Computed values

Task: estimate the binary-encounter-Bethe (BEB) theory on Hartree-Fock orbitals with an ωB97M-V threshold result for gaseous PO2I (name: iododioxophosphorus) (remark: not checked against measurements).
Answer: total cross section for ionization by electron impact at 100 eV 8.90 Å², total cross section for ionization by electron impact at 200 eV 7.17 Å², total cross section for ionization by electron impact at 500 eV 4.26 Å² and total cross section for ionization by electron impact at 1000 eV 2.60 Å²

Task: estimate the B3LYP-D4/C-PCM with no outer waters result for aqueous [Bi(C2H6O7P2)(H2O)6]⁺ (dodecahedral, singlet, ligand bound by 2 phosphoryl O, protonated at alcohol O and phosphoryl O ×2; ligand, in any protonation state: 1-hydroxyethane-1,1-diphosphonate).
Answer: internuclear distance between the most positively charged H and the O bonded to it 0.974 Å, E_ZPE 663.3 kJ/mol and CN(Bi) 8

Task: estimate the DD-r2SCAN result for hydrogen in an interstitial position complexed with interstitial oxygen in hafnium oxide [Pca2_1] (charge-state-specific ground-state geometry) (remark: not checked against measurements).
Answer: relaxation volume at charge +1, Fermi level at the top of the valence band 8.0 Å3, relaxation volume in charge state +1 with the Fermi level at the conduction band minimum 9.8 Å3, gradient of formation energy against tensile biaxial strain, (001) plane, charge +1, p-type limit (E_F at VBM) -77 meV/% and dE_f/dε (uniaxial stress ∥ [100], tensile ε > 0, q = +1, E_F = E_VBM) -50 meV/%

Q: What does PBE0-D3(BJ)//ωB97X-D3(BJ) give for the gas-phase dissociative electron attachment e⁻ + (SiMe2O)3 → C5H15O3Si3 (SMILES C[Si]1O[Si](C)(C)O[Si](C)(C)O1) + CH3⁻ (parent molecule: hexamethylcyclotrisiloxane) (remark: not checked against measurements)?
A: The thermochemical onset at 0 K is 4.03 eV.